DFT results

compound  system  theory  remark  result
the reaction MoHOCl3* → MoOCl3* + H* on Mo(110)  -  harmonic transition-state theory on r²SCAN+rVV10//rev-vdW-DF2  the same calculation in rev-vdW-DF2 missed its lab check on barriers; only an estimate, as no saddle converged  log10 of the forward rate constant in s⁻¹ at 200 °C 8.4; log10 of the forward rate constant in s⁻¹ at 300 °C 9.3; log10 of the forward rate constant in s⁻¹ at 400 °C 9.9; common logarithm of the rate constant of the back reaction in s⁻¹ per site, at 300 °C and unit coverages 4.3
dissociation of adsorbed Al(C₂H₅)I into adsorbed AlI and C₂H₅ on the Al-terminated Al₃Ti(110) surface  -  harmonic transition-state theory on optB88-vdW//rev-vdW-DF2  the same calculation in rev-vdW-DF2 missed its lab check on barriers  log10 of the forward rate constant in s⁻¹ at 200 °C 7.7; log10 of the forward rate constant in s⁻¹ at 300 °C 8.5; log10 of the forward rate constant in s⁻¹ at 400 °C 9.0; common logarithm of the rate constant of the back reaction in s⁻¹ per site, at 300 °C and unit coverages 12.3
step TaF₅* + H* → TaF₄* + HF* on TaSi₂(101̄2) with Si termination  -  harmonic transition-state theory on optB88-vdW//rev-vdW-DF2  the same calculation in rev-vdW-DF2 missed its lab check on barriers; the barrier may be too low, as DFT didn't follow the whole path  common logarithm of the rate constant of the forward reaction in s⁻¹ per site, at 200 °C and unit coverages -5.5; common logarithm of the rate constant of the forward reaction in s⁻¹ per site, at 300 °C and unit coverages -2.2; common logarithm of the rate constant of the forward reaction in s⁻¹ per site, at 400 °C and unit coverages 0.1; common logarithm of the rate constant of the back reaction in s⁻¹ per site, at 300 °C and unit coverages 6.3
the reaction RuCp2* → Ru(cyclo[CCHCHCHCH])(Cp)* + H* on Al-terminated RuAl(100) precovered with 5.0 C2H5 per nm²  1.61 nm² cell  harmonic transition-state theory on r²SCAN+rVV10//rev-vdW-DF2  the same calculation in rev-vdW-DF2 missed its lab check on clean surfaces' barriers; may be too fast, as any rise to the separated fragments isn't counted  log10 of the forward rate constant in s⁻¹ at 200 °C -7.5; log10 of the forward rate constant in s⁻¹ at 300 °C -4.1; log10 of the forward rate constant in s⁻¹ at 400 °C -1.7; log10 of the reactive sticking coefficient at 300 °C, neglecting site blocking by the layer -16.1
cleavage of a bond to I in SiI₂N(C(CH₃)(NCH₃))(CH₃)* forming SiIN(C(CH₃)(NCH₃))(CH₃)* and I* on δ-Ni₂Si(100) with Ni termination (lattice constants b < a < c)  -  harmonic transition-state theory on optB88-vdW//rev-vdW-DF2  the same calculation in rev-vdW-DF2 missed its lab check on barriers  log10 of the forward rate constant in s⁻¹ at 200 °C 12.2; log10 of the forward rate constant in s⁻¹ at 300 °C 12.3; log10 of the forward rate constant in s⁻¹ at 400 °C 12.3
reaction Rh(acac)(CO)2* → Rh(acac)(CO)* + CO* on Rh(111) precovered with 5.1 H per nm²  1.57 nm² cell, acac: acetylacetonate  harmonic transition-state theory on r²SCAN+rVV10//rev-vdW-DF2  the same calculation in rev-vdW-DF2 missed its lab check on clean surfaces' barriers; the slab's lower magnetic state isn't used; may be too fast, as any rise to the separated fragments isn't counted  log10 of the forward rate constant in s⁻¹ at 200 °C 10.1; log10 of the forward rate constant in s⁻¹ at 300 °C 10.7; log10 of the forward rate constant in s⁻¹ at 400 °C 11.0; log10 of the reactive sticking coefficient at 300 °C, neglecting site blocking by the layer 0.0
elementary step *Co(tmeda)Cl₂ + *Al(C₂H₅)₂ → *Co(tmeda)Cl + *Al(C₂H₅)₂Cl on CoAl(110) (Al/Co-terminated)  tmeda: tetramethylethylenediamine  harmonic transition-state theory on rev-vdW-DF2  this method missed its lab check on barriers; only an estimate, as no saddle converged  common logarithm of the rate constant of the forward reaction in s⁻¹ per site, at 200 °C and unit coverages 7.8; common logarithm of the rate constant of the forward reaction in s⁻¹ per site, at 300 °C and unit coverages 8.5; common logarithm of the rate constant of the forward reaction in s⁻¹ per site, at 400 °C and unit coverages 9.0; common logarithm of the rate constant of the back reaction in s⁻¹ per site, at 300 °C and unit coverages 2.7
the reaction SiH2N(C(CH3)(NCH(CH3)2))(CH(CH3)2)* → iPr-amd* + SiH2* on Si-terminated NiSi2(111)  iPr-amd: N,N'-diisopropylacetamidinate  harmonic transition-state theory on RPBE//rev-vdW-DF2  -  log10 of the forward rate constant in s⁻¹ at 200 °C 7.5; log10 of the forward rate constant in s⁻¹ at 300 °C 8.6; log10 of the forward rate constant in s⁻¹ at 400 °C 9.4; common logarithm of the rate constant of the back reaction in s⁻¹ per site, at 300 °C and unit coverages 7.0
the reaction CH3CH* → CH3C* + H* on Si-terminated Mo3Si(110)  -  harmonic transition-state theory on r²SCAN+rVV10//rev-vdW-DF2  the same calculation in rev-vdW-DF2 missed its lab check on barriers  log10 of the forward rate constant in s⁻¹ at 200 °C 8.8; log10 of the forward rate constant in s⁻¹ at 300 °C 9.6; log10 of the forward rate constant in s⁻¹ at 400 °C 10.1; common logarithm of the rate constant of the back reaction in s⁻¹ per site, at 300 °C and unit coverages 11.1
the reaction Al(CH3CH(CH2)CH3)3I* → Al(CH3CH(CH2)CH3)3* + I* on Al-terminated θ-CuAl2(001)  -  harmonic transition-state theory on r²SCAN+rVV10//rev-vdW-DF2  the same calculation in rev-vdW-DF2 missed its lab check on barriers  log10 of the forward rate constant in s⁻¹ at 200 °C 7.3; log10 of the forward rate constant in s⁻¹ at 300 °C 8.2; log10 of the forward rate constant in s⁻¹ at 400 °C 8.9; common logarithm of the rate constant of the back reaction in s⁻¹ per site, at 300 °C and unit coverages 5.6
O-precovered Ru(0001) (7.9 × 10¹⁴ O cm⁻²): H₂* → 2 H*  simulation cell of 1.02 nm² in the surface plane  harmonic transition-state theory on r²SCAN+rVV10//rev-vdW-DF2  the same calculation in rev-vdW-DF2 missed its lab check on clean surfaces' barriers  log10 of the forward rate constant in s⁻¹ at 200 °C 11.9; log10 of the forward rate constant in s⁻¹ at 300 °C 12.1; log10 of the forward rate constant in s⁻¹ at 400 °C 12.2; common logarithm of the rate constant of the back reaction in s⁻¹ per site, at 300 °C and unit coverages 11.0; log10 of the reactive sticking coefficient at 300 °C, neglecting site blocking by the layer 0.0
the reaction SiH3SiH2SiH2* → SiH3SiH2* + SiH2* on Si-terminated PtSi(011) (axes b < a < c)  -  harmonic transition-state theory on RPBE//rev-vdW-DF2  -  log10 of the forward rate constant in s⁻¹ at 200 °C 3.4; log10 of the forward rate constant in s⁻¹ at 300 °C 4.9; log10 of the forward rate constant in s⁻¹ at 400 °C 6.0; common logarithm of the rate constant of the back reaction in s⁻¹ per site, at 300 °C and unit coverages 3.0